DFT results

CoCuNi2 in P3m1 by GGA-PBEsol → formation energy 0.05 eV atom⁻¹
ordered In0.5Al0.5Sb0.5As0.5 in Pmm2 by DFT-LDA (remark: doubtful: it includes the strain energy of another functional's geometry) → formation energy -0.17 eV atom⁻¹
CuFe2Ni4Pt in P2/m, 1 + 1 superlattice by RPBE (remark: doubtful: it includes the strain energy of another functional's geometry) → formation energy -0.03 eV atom⁻¹
CeLaSe2Ta2 in P4mm by GGA-PBE → formation energy -0.61 eV atom⁻¹